O₂ on Al/Rh-terminated RhAl(110) by optB88-vdW//rev-vdW-DF2 (remark: the same calculation in rev-vdW-DF2 missed its lab check; some starts fell apart, so it may be short-lived) → adsorption energy E_ads (negative = bound) -1.65 eV, ΔEf [H₂O(g)/H₂(g) reference] 3.12 eV
gaseous Mo(MeCp)(NO), name: (methylcyclopentadienyl)(nitrosyl)molybdenum by ωB97M-V//ωB97X-D3(BJ) (remark: a ground state's spin is unsure) → E(anion//anion) − E(anion//neutral) -0.21 eV
initially bare Si0.5Ge0.5(100), with buckled dimers (p(2×2)), after adsorbing 1.6 F per nm², reaction 1/2 F2(g) → F(surface), 1.23 nm^2 surface supercell by r2SCAN+rVV10 (remark: this method missed its lab check on metals; one random arrangement of the alloy) → integral reaction energy at this coverage, averaged from zero coverage -4.62 eV
CH₂OH(ads) → HCHO(ads) + H(ads) on the Ir(111) surface by RPBE//rev-vdW-DF2 (remark: not checked against measurements) → reaction energy with each species adsorbed separately 0.12 eV
Cl-capped silicon (100)-(2×1) surface, one Cl on each atom of the dimers, aniline adsorbed, simulation cell cross-section 1.18 nm² by transition-state theory on HSE06-D3(BJ)//r2SCAN+rVV10 (remark: not checked against measurements) → common logarithm of k_des in s⁻¹ for the molecularly adsorbed species leaving intact at 150 °C 12.6
aqueous conversion of [Ga(C2H8N2)2(H2O)2]³⁺ (octahedral, singlet, ligand bound by 4 amine N) to [Ga(C2H8N2)(C2H9N2)(OH)(H2O)2]³⁺ (octahedral, singlet, ligand bound by 3 amine N, protonated at amine N), balanced by liquid water; ligand, in any protonation state: ethylenediamine by PBE0-D3(BJ)/SMD//B3LYP-D4 with no outer waters (remark: not checked against measurements) → Gibbs energy change under standard-state conditions at 25 °C 16.5 kJ mol⁻¹
an isolated pair of neutral Cl and Y atoms, lowest electronic state found, relative to the separate atoms by scalar-relativistic r2SCAN (remark: not checked against measurements) → interaction energy ΔE_int at 1.1 Å 82.72 eV, interaction energy ΔE_int at 1.2 Å 55.44 eV, interaction energy ΔE_int at 1.3 Å 37.16 eV, interaction energy ΔE_int at 1.4 Å 23.71 eV, interaction energy ΔE_int at 1.5 Å 14.35 eV, interaction energy ΔE_int at 1.6 Å 7.832 eV
CF₃CH₂OH adsorbed on the clean Cu(111) surface, adsorbed without dissociation, 1.14/nm² by r2SCAN+rVV10 → length of the shortest adsorbate-to-surface O-Cu bond 2.23 Å, largest Δr(C–O) upon adsorption 0.013 Å
amorphous 3:1:1 indium-gallium-zinc oxide, In atom (bonded to 5 O; 2.97 Å from the defect) at interstitial H (charge +1; as a hydroxyl; nearest metals Zn at 2.5 Å, In at 2.7 Å, Zn at 2.7 Å, In at 2.8 Å and Zn at 2.8 Å) by HSE06 on r2SCAN geometries (remark: such values missed their lab check, which had only other elements; a learned potential made the glass) → ¹¹⁵In quadrupolar coupling constant C_Q 263 MHz
amorphous Si₃N₄ with 4.3 NH₂ and 4.3 NH per 100 Å² of surface, HfCl4 adsorbed on a full inhibitor layer of HCOOH (bound by HCOOH + NH2* → CHO2* + NH3; 4.3 per nm²), less one molecule per cell,, simulation cell cross-section 1.16 nm² by transition-state theory on HSE06-D3(BJ)//r2SCAN+rVV10 (remark: not checked against measurements; one patch of a glass that a learned potential made; the slab has a lower form; with estimated vibrations) → activation energy for molecular desorption from the Arrhenius equation at 250 °C 1.57 eV, common logarithm of k_des in s⁻¹ for the molecularly adsorbed species leaving intact at 150 °C -0.9, common logarithm of k_des in s⁻¹ for the molecularly adsorbed species leaving intact at 250 °C 2.7, common logarithm of k_des in s⁻¹ for the molecularly adsorbed species leaving intact at 350 °C 5.2
Ge-doped polar orthorhombic (Pca2_1) Hf₀.₅Zr₀.₅O₂ with Ge on 3.12% of the cation sites and uncompensated vacancies on 1.56% of the O sites, 0 GPa, Zr₁₆Hf₁₅GeO₆₃ quasirandom supercell, single configuration by PBEsol (remark: not checked against measurements) → K_VRH 199 GPa, G_VRH 101 GPa
monoclinic HfO2 (P21/c), N on O's site next to interstitial Li, in its lowest form at each charge by r2SCAN (remark: the pair may not be bound; the supercell may bias an open shell's anisotropy; not checked against measurements) → P_min (q = +3, EF at VBM), lowest principal value of the elastic dipole tensor Pij (P > 0 for expansion) 2.7 eV, middle eigenvalue of the elastic dipole tensor, charge state +3, EF at the valence band maximum (positive for lattice expansion) 6.9 eV, maximum principal elastic dipole, charge +3, EF − E_VBM = 0 (positive for expansion) 12.9 eV
regular Zn-O bond near the a-HfO₂/a-InGaZn₄O₇ interface, 0.2 Å into the amorphous HfO2 from interface 1, total charge 0, reaction: among the atoms of Zn-O + H2O, a step that breaks O-Hf and O-H and forms Ga-O, Zn-O, Zn-O, O-Hf and O-H by RPBE (remark: one path at one site in one model; the products have a lower arrangement; not checked against measurements) → formation energy of the final state from the neutral site and gas-phase H₂O 1.20 eV
Mg3Ni2Ga (Fd-3m), r2SCAN structure by r2SCAN + Boltzmann transport with a constant mean free path (remark: not checked against measurements) → three-axis average of the transverse orbital MR at a field-mean free path product of 100 T nm 6.9 %, three-axis average of the transverse orbital MR at a field-mean free path product of 1000 T nm 98 %, three-axis-averaged longitudinal orbital magnetoresistance at Bλ = 100 T·nm 4.3 %, three-axis-averaged longitudinal orbital magnetoresistance at Bλ = 1000 T·nm 41 %
amorphous Al2O3 with 7.2 OH per nm², surface O atom (bonded to H and 2 Al; donating an H bond to Br; 2.4 Å below the adsorbate-free surface's top heavy atom) beside reacted HBr (split into Br (with no bond to the surface) and H (on O)), coverage 0.90 per nm² by HSE06 ΔSCF on r2SCAN+rVV10 geometries (remark: its lab check passed, but had no case like this; one small patch, and a learned potential made the glass; the surface is metastable, as it has a lower form; other products may be lower) → O 1s binding energy (referenced to the vacuum level of the adsorbate-free surface, calibrated to one measured line) 538.04 eV, O 1s core-level shift with respect to the substrate line 2.05 eV
O vacancy decorated with 2 H near the interface of amorphous SiO₂ on amorphous InGaZnO₄ (model no. 2), depth in a-SiO₂ = 5.7 Å, relative to interface 1 by HISS (remark: one site in one model; the passivant doesn't stay bonded at the defect; includes a wider rearrangement of the stack; its depth differs with its charge; not checked against measurements) → ΔE_pass relative to H₂ molecules, EF at mid-gap of a-InGaZnO₄ (negative = exothermic) -1.46 eV
pair of neutral Sb and Pb atoms in vacuum, lowest state identified, spin-unrestricted SCF by scalar-relativistic LDA (remark: unlike r2SCAN's) → net unpaired electron count at an internuclear distance of 0.5 Å 1, net unpaired electron count at an internuclear distance of 0.6 Å 1
amorphous InGaO_x (In/Ga = 3/1), In atom (bonded to 6 O; 3.06 Å from the defect) at interstitial H (charge -1; as H on metal; nearest metals In at 1.8 Å, In at 2.1 Å, In at 3.1 Å, In at 3.5 Å and In at 3.7 Å) by LAK on r2SCAN geometries (remark: such values missed their lab check, which had only other elements; a learned potential made the glass; usually not the lowest form at this charge) → ¹¹⁵In quadrupolar coupling constant C_Q 156 MHz
gas-phase dissociative ionization e⁻ + WMe5 → WMe4⁺ + CH3 + 2 e⁻ by B2GP-PLYP-D3(BJ)//ωB97X-D3(BJ) (remark: not checked against measurements) → thermodynamic energy threshold E_thr at 0 K 8.30 eV
missing O atom near the interface of amorphous Hf₀.₅Zr₀.₅O₂ with amorphous SiO₂, d = 2.7 Å from interface 1 into a-Hf₀.₅Zr₀.₅O₂, first shell 2 Hf / 1 Zr by HSE06 (remark: one site in one model; a metastable level; the glass itself may hold the carrier; includes a wider rearrangement of the stack; not converged with the cell's size; this method missed its lab check; includes rebonding) → vertical CTL (+1 → 0) referenced to the VBM of a-Hf₀.₅Zr₀.₅O₂ 5.43 eV, relaxation energy after the vertical transition from charge +1 to 0 1.11 eV, vertical CTL (0 → +1) referenced to the VBM of a-Hf₀.₅Zr₀.₅O₂ 3.15 eV, relaxation energy after the vertical transition from charge 0 to +1 1.17 eV, mass-weighted structural difference between the equilibrium geometries in charge states +1 and 0 29.1 amu^½ Å
TaN (P6̄2m, No. 189), H trapped at a vacancy of N by PBEsol on rescaled r2SCAN geometries (remark: not checked against measurements) → log₁₀ cv for 50% H trapping at 100 °C (cv in vacancies per host atom) -11.7, log₁₀ cv for 50% H trapping at 400 °C (cv in vacancies per host atom) -6.9, log₁₀ cv for 50% H trapping at 800 °C (cv in vacancies per host atom) -4.7
B82-AlZr₂, r2SCAN lattice parameters and atomic positions by PBEsol + Boltzmann transport with a constant mean free path (remark: not checked against measurements) → three-axis average of the transverse orbital MR at a field-mean free path product of 100 T nm 0.93 %, three-axis average of the transverse orbital MR at a field-mean free path product of 1000 T nm 34 %, three-axis-averaged longitudinal orbital magnetoresistance at Bλ = 100 T·nm 0.32 %, three-axis-averaged longitudinal orbital magnetoresistance at Bλ = 1000 T·nm 9.1 %
AlNi (Pm3̄m, No. 221), vacancy-mediated iron diffusion, replacing nickel, with a nickel-site vacancy as its partner by PBEsol on r2SCAN geometries → magnetic moment of Fe in the lowest-energy state 0.0 μB
gaseous ScF2, name: scandium difluoride by ωB97X-D3(BJ) → harm. freq. (mode 1/3, ascending) 137 cm-1, harm. freq. (mode 2/3, ascending) 639 cm-1, harm. freq. (mode 3/3, ascending) 705 cm-1
free-standing (001) slab of polar orthorhombic (Pca21) Hf₀.₅Zr₀.₅O₂ with 6 cation layers, polar axis c, Hf and Zr in alternate planes, 1×2 cell, with 2 × (OH⁻ added on the positive face and H⁺ added on the negative face), doped with 1 Sr for Hf and 1 O vacancy per 53 Å² cell, dopants in the outermost cation layer at the polarization's negative face by one-shot HSE06 on r2SCAN+rVV10 orbitals and geometries (remark: not checked against measurements) → dissolution energy of rocksalt SrO with displaced host cations forming monoclinic HfO₂ -1.583 eV per Sr
CH2CH adsorbed on Rh(111) precovered with 6.0 CH3C per nm², 1.01 nm² cell by RPBE//rev-vdW-DF2 (remark: the same calculation in rev-vdW-DF2 missed its lab check on clean surfaces) → ΔEf [CH₄(g)/H₂(g) reference] 3.03 eV, change in E_ads with respect to the pristine surface (positive = less strongly bound) 0.62 eV
initially bare rutile TiO2(110), after adsorbing 1.7 HBr per nm², 1.15 nm² cell by r2SCAN+rVV10 (remark: from a provisional projection; sensitive to the slab's thickness) → average ICOHP of the H-O bonds for added H coordinated to 1 O -9.16 eV, mean H-O bond order (ICOBI) for added H bonded to 1 O 0.75
gas-phase protolysis WH2Cp2 + HCOOH → WH(HCOO)Cp2 + H2 by transition-state theory with Eckart tunneling on PW6B95-D3(BJ)//ωB97X-D3(BJ) (remark: the same calculation in ωB97M-V missed its lab check on rates) → log10 k at 100 °C (high-pressure limit, k in cm³ molecule⁻¹ s⁻¹) -33.9, log10 k at 200 °C (high-pressure limit, k in cm³ molecule⁻¹ s⁻¹) -29.7, log10 k at 300 °C (high-pressure limit, k in cm³ molecule⁻¹ s⁻¹) -26.9, log10 k at 400 °C (high-pressure limit, k in cm³ molecule⁻¹ s⁻¹) -24.9
gas-phase dissociative electron attachment e⁻ + tBuCOOH → tBu + HOCO⁻, parent molecule: pivalic acid by B2GP-PLYP-D3(BJ)//ωB97X-D3(BJ) (remark: not checked against measurements) → thermodynamic energy threshold E_thr at 0 K 2.36 eV
SiCl₃CH₃(ads) → SiCl₂CH₃(ads) + Cl(ads) on the Ni(111) surface by harmonic transition-state theory on RPBE//rev-vdW-DF2 (remark: the reactant is unbound in this method, so this means little) → log10 of the forward rate constant in s⁻¹ at 200 °C 2.4, log10 of the forward rate constant in s⁻¹ at 300 °C 4.2, log10 of the forward rate constant in s⁻¹ at 400 °C 5.4
nitrogen substituting for oxygen in amorphous indium zinc oxide with In:Zn = 1:3, O site, d(O–Zn) = 1.97, 1.99, 2.06 Å and d(O–In) = 2.22 Å in the defect-free cell by r2SCAN (remark: a learned potential made the glass; not checked against measurements, and a related check on crystals missed; a single hole may be bound too weakly; one site in one model) → charge-state transition level (+1/0) under the CBM 0.68 eV, charge-state transition level (0/−1) under the CBM 0.43 eV, charge-state transition level (+1/0) referenced to the VBM 0.33 eV, charge-state transition level (0/−1) referenced to the VBM 0.58 eV
gas-phase reaction MoCl5 + HF → MoFCl4 + HCl by transition-state theory on ωB97M-V//PBE0-D3(BJ) (remark: not checked against measurements; the barrier from the reactants' complex may be much higher) → base-10 logarithm of the per-molecule reaction rate in s⁻¹ at 200 °C and p(co-reactant) = 100 Pa 0.6, base-10 logarithm of the per-molecule reaction rate in s⁻¹ at 300 °C and p(co-reactant) = 100 Pa 1.0, base-10 logarithm of the per-molecule reaction rate in s⁻¹ at 400 °C and p(co-reactant) = 100 Pa 1.3